Calculated properties

Task: estimate the LDA result for La3FeAl2O9 (P4/mmm) (remark: doubtful: it includes the strain energy of another functional's geometry).
Answer: ΔH_f -3.3 eV atom⁻¹

Task: estimate the SevenNet-0 (machine-learned potential) result for Ta5CrC3Si3 (Cm).
Answer: ΔH_f -0.4 eV atom⁻¹

Task: estimate the r2SCAN+D3(BJ) result for anatase-type SnO2 (remark: doubtful: it includes the strain energy of another functional's geometry).
Answer: ΔH_f -1.9 eV atom⁻¹
Experimentally, SnO2 (cassiterite, P42/mnm) has a formation enthalpy of -581 kJ/mol (298 K).

Q: What does PBE give for CdMnTe2 (R-3m)?
A: The ΔH_f is -0.2 eV atom⁻¹.